DFT results

Task: estimate the GGA-PBEsol result for PdSrBa₂ in Immm.
Answer: formation enthalpy -0.33 eV/atom

Q: What does LDA give for B substituting for C (next to 2 Nb and 4 Zr) in Zr3NbC4 in Cmmm (12.5% B)?
A: The density of electronic states g(E) within roughly 0.4 eV on either side of the Fermi level is 0.215 states/eV per atom.

Q: What does sX-LDA give for the (001) facet of ZrF₄ in P2₁/c (11.5 Å thin film)?
A: The theoretical electronic band gap is 7.14 eV.

Task: estimate the LDA result for the (010) facet of Mg₃SSe₂ in Cc (6.2 Å thin film) (remark: doubtful: it includes the strain energy of another functional's geometry).
Answer: surface energy σ 0.70 J/m²